Ga27Ge5Te47Se21 glass; r²SCAN with HSE06's shift (remark: a learned potential made the glass; this method failed a lab check: Tauc gap, between like materials); computed Tauc optical gap: 0.775 eV
(B2O3)0.282(SiO2)0.5(CaO)0.218 glass; r²SCAN with HSE06's shift (remark: a learned potential made the glass); computed Tauc optical gap: 7.16 eV; index of refraction (n) for 633 nm light: 1.542
(TiO2)0.5(PbO)0.4(BaO)0.1 glass; r²SCAN with HSE06's shift (remark: a learned potential made the glass); computed Tauc optical gap: 3.55 eV; index of refraction (n) for 633 nm light: 2.324
(SiO2)0.907(Na2O)0.093 glass; r²SCAN with HSE06's shift (remark: a learned potential made the glass); computed Tauc optical gap: 6.96 eV; index of refraction (n) for 633 nm light: 1.477
amorphous Si60Al40 oxynitride with 32% N; r²SCAN with HSE06's shift (remark: a learned potential made the glass); computed Tauc optical gap: 5.54 eV; index of refraction (n) for 633 nm light: 1.732
(HfO2)0.846(La2O3)0.099(BaO)0.055 glass; r²SCAN with HSE06's shift (remark: a learned potential made the glass); computed Tauc optical gap: 5.43 eV; index of refraction (n) for 633 nm light: 2.053
Hf0.5Mg0.26Al0.24O0.648N0.648 glass; r²SCAN with HSE06's shift (remark: a learned potential made the glass); computed Tauc optical gap: 3.43 eV; index of refraction (n) for 633 nm light: 2.237
amorphous Al70K14B8Si8 oxide; r²SCAN with HSE06's shift (remark: a learned potential made the glass); computed Tauc optical gap: 5.66 eV; index of refraction (n) for 633 nm light: 1.585
amorphous Ge20S46Te34; r²SCAN with HSE06's shift (remark: a learned potential made the glass; this method failed a lab check: Tauc gap, between like materials); computed Tauc optical gap: 1.01 eV
(HfO2)0.58(SiO2)0.42 glass; r²SCAN with HSE06's shift (remark: a learned potential made the glass); computed Tauc optical gap: 5.88 eV; index of refraction (n) for 633 nm light: 1.826
(ZnO)0.35(SiO2)0.3(WO3)0.2(SnO2)0.15 glass; r²SCAN with HSE06's shift (remark: a learned potential made the glass); computed Tauc optical gap: 4.28 eV; index of refraction (n) for 633 nm light: 1.798
Hf0.75Lu0.16Al0.09O0.75N0.75 glass; r²SCAN with HSE06's shift (remark: a learned potential made the glass); computed Tauc optical gap: 3.49 eV; index of refraction (n) for 633 nm light: 2.404